Simulation summary

Compound	Space group	Case	Functional	Remark	Formation energy [eV]
Pb3ZrTi2O9	Pm	neutral point defect v_Pb (8-fold site), pure-element reservoirs, 30-atom supercell	vdW-DF-cx	-	4.56
Zr3NbO8	Pmm2	neutral O vacancy (site 2 of 6), 24-atom cell, from the pure elements	DFT (LDA)	-	5.82
Zr2CN	P4/mmm	neutral point defect v_C, pure-element reservoirs, 32-atom supercell	DFT-PBEsol	-	1.20
Zr3CN	R3c	neutral point defect N_i, pure-element reservoirs, 30-atom supercell	AM05	doubtful: it includes the strain energy of another functional's geometry	-3.61
skippenite (Bi2Se2Te)	R-3m	neutral Li interstitial, 35-atom cell, from the pure elements	PET-OMat-S+D3(BJ) (machine-learned potential)	-	-1.45
HgZn4Te5	Cm	neutral Hg-on-Te antisite (site 1 of 5), 30-atom cell, from the pure elements	vdW-DF	doubtful: it includes the strain energy of another functional's geometry	3.01
Mg3Zn2S5	I4/mmm	neutral point defect v_Mg (site 2 of 2), pure-element reservoirs, 50-atom supercell	DFT-PBE	doubtful: it includes the strain energy of another functional's geometry	4.66
TaNb2C3	I4/mmm	neutral point defect v_C (next to 2 Nb and 4 Ta), pure-element reservoirs, 30-atom supercell	DFT-PBEsol	doubtful: it includes the strain energy of another functional's geometry	0.56
half-Heusler TaFeSb	-	neutral point defect v_Fe, pure-element reservoirs, 24-atom supercell	DFT-PBEsol	-	3.54
kochkarite (PbBi4Te7)	P-3m1	neutral Pb-on-Bi antisite (site 1 of 2), 36-atom cell, from the pure elements	PBE+D3(BJ)	-	0.27
HfZr2AlC4	Pmmm	neutral point defect v_C (next to 2 Al, 2 Hf and 2 Zr), pure-element reservoirs, 32-atom supercell	DFT-PBEsol	-	-1.24
γ-ZrH	-	neutral point defect H_i, Zr-rich limit, 32-atom supercell	PET-OMAD-S (machine-learned potential)	-	0.08
LiB4Ge	Pmmm	neutral point defect v_B (site 2 of 2), pure-element reservoirs, 24-atom supercell	AM05	doubtful: it includes the strain energy of another functional's geometry	0.97
Hf3ZrO8	Amm2	neutral O vacancy (site 1 of 6), 24-atom cell, from the pure elements	DFT-PBE	-	6.00
ZnSiO3	R32	neutral point defect v_O (4-fold site), pure-element reservoirs, 40-atom supercell	DFT-PBEsol	-	4.20
3C-SiC	F-43m	neutral C vacancy, 54-atom cell, C-rich	DFT (LDA)	-	4.32
Ba2CaWO6	I4/m	neutral point defect F_i, pure-element reservoirs, 30-atom supercell	DFT-PBE	doubtful: it includes the strain energy of another functional's geometry	-0.63
WMo3Te8	Pmm2	neutral point defect H_i, pure-element reservoirs, 24-atom supercell	DFT (LDA)	doubtful: it includes the strain energy of another functional's geometry	0.29
CdZnTe2	R3m	neutral point defect v_Cd, pure-element reservoirs, 28-atom supercell	DFT-r2SCAN	-	2.63
HfTaNbC3	Imm2	neutral point defect v_Nb, pure-element reservoirs, 30-atom supercell	DFT-PBEsol	-	5.73
MgCN2	R-3m	neutral O interstitial, 32-atom cell, from the pure elements	DFT-r2SCAN	-	1.61
rock-salt SnAs	-	neutral point defect As_Sn, As-rich limit, 32-atom supercell	PBE+D3(BJ)	-	0.36
CdSnTe2	P2/m	neutral point defect Sn_Te (site 4 of 4), pure-element reservoirs, 24-atom supercell	PET-OMat-S (machine-learned potential)	-	1.23
AuAgTe4	P2/c	neutral point defect Ag_Au, pure-element reservoirs, 24-atom supercell	DFT-r2SCAN	-	0.39
In2AlN3	P3m1	neutral point defect v_N (next to 3 Al and 1 In), pure-element reservoirs, 24-atom supercell	DFT-r2SCAN	-	3.88
Y2O2Se	P-3m1	neutral Y vacancy, 30-atom cell, from the pure elements	DFT-PBE	-	10.04
Hf2Si2PI	P4mm	neutral point defect v_I, pure-element reservoirs, 24-atom supercell	SevenNet-0 (machine-learned potential)	-	2.57
TaMoSSe3	P3m1	neutral Mo vacancy, 24-atom cell, from the pure elements	rev-vdW-DF2	doubtful: it includes the strain energy of another functional's geometry	5.39
theta-TaN	-	neutral point defect v_N, -1% biaxial (0001) strain, 36-atom supercell, Ta-rich conditions	PET-OMat-S (machine-learned potential)	-	1.37
MoSeTe	P-6m2	neutral point defect Se_Te, pure-element reservoirs, 24-atom supercell	DFT (LDA)	doubtful: it includes the strain energy of another functional's geometry	-0.59
hexagonal ReB2	P63/mmc	neutral B-on-Re antisite, 54-atom cell, Re-rich	DFT-r2SCAN	-	6.69
CdZnAl4O8	F-43m	neutral point defect v_O (next to 3 Al and 1 Zn), pure-element reservoirs, 28-atom supercell	DFT (LDA)	doubtful: it includes the strain energy of another functional's geometry	6.47